Calculated properties

Task: estimate the r2SCAN meta-GGA result for Ca2MgF6 in P42/mnm.
Answer: elastic tensor component C11 99.6 GPa, elastic tensor component C12 76.7 GPa, elastic tensor component C13 56.4 GPa, elastic tensor component C33 159 GPa, elastic tensor component C44 26.7 GPa and elastic tensor component C66 76.9 GPa

Q: What does r2SCAN meta-GGA give for SrIr in Cmcm?
A: The ħω_p (intraband, unscreened) is 3.45 eV, the lowest of the three principal unscreened plasma energies is 2.77 eV, the lowest volume plasmon energy Ep is 8.83 eV, the solar absorptance of an opaque sample is 59 %, the visible light transmittance of a 10 nm film is 32 % and the hyperbolic bandwidth is 0.00 eV.

Q: What does r2SCAN meta-GGA give for V2WCr3 in Cmmm?
A: The ħω_p (intraband, unscreened) is 5.95 eV, the lowest of the three principal unscreened plasma energies is 5.66 eV, the lowest volume plasmon energy Ep is 10.86 eV, the solar absorptance of an opaque sample is 41 %, the visible light transmittance of a 10 nm film is 12 % and the hyperbolic bandwidth is 0.00 eV.

Task: estimate the r²SCAN+rVV10 result for FrMnCmSe3 in Cmcm.
Answer: heat of formation -1.60 eV/atom

Q: What does r²SCAN+rVV10 give for NiV2Se4S2 in C2/m?
A: The imaginary part of the interband dielectric function at 0.5 eV is 8.0, the imaginary part of the interband dielectric function at 0.75 eV is 13, the imaginary part of the interband dielectric function at 1 eV is 14, the imaginary part of the interband dielectric function at 1.25 eV is 12, the imaginary part of the interband dielectric function at 1.5 eV is 13 and the imaginary part of the interband dielectric function at 2 eV is 14.

Q: What does r²SCAN+SOC give for FrSH in I4/m?
A: The valence-band spin splitting Δv is 0.00 meV, the coefficient α of the SOC-induced valence-band spin splitting is 0.00 eV Å, the spin splitting of the conduction band is 0.00 meV and the spin-splitting parameter α of the conduction band is 0.00 eV Å.

Q: What does r2SCAN meta-GGA give for RbTlF4 in Pbcm?
A: The computed smallest direct gap is 3.45 eV and the computed band gap with SOC is 3.34 eV.

Q: What does r2SCAN meta-GGA give for Bi6O8S in R-3?
A: The incompressibility is 18 GPa.